Boltzmann equation in r2SCAN run on Cu2S4SbTl [C2221, no. 20] finished: Wigner coherence term as a fraction of the total lattice thermal conductivity at 300 K (r2SCAN, Boltzmann transport) = 25.07 %, average phonon linewidth-to-frequency ratio at 300 K from the Boltzmann transport equation with r2SCAN = 4.81 %, average lattice thermal conductivity at 300 K (r2SCAN) = 0.70 W/m-K
Boltzmann equation in r2SCAN run on ZnGa2O4 (zinc gallium oxide) [P4122, no. 91] finished: Wigner coherence term as a fraction of the total lattice thermal conductivity at 300 K (r2SCAN, Boltzmann transport) = 3.80 %, max-to-min anisotropy ratio of the phonon thermal conductivity at 300 K from r²SCAN BTE calculations = 1.08, smallest principal value of the lattice thermal conductivity tensor at 300 K calculated with the r²SCAN functional = 18.0 W/m-K, average phonon linewidth-to-frequency ratio at 300 K from the Boltzmann transport equation with r2SCAN = 1.73 %, average lattice thermal conductivity at 300 K from the Boltzmann transport equation with r2SCAN = 18.48 W/m-K; vs experiment: ZnGa2O4 (spinel, Fd-3m): thermal conductivity 22.1 W/(m K) (single crystal, 298 K)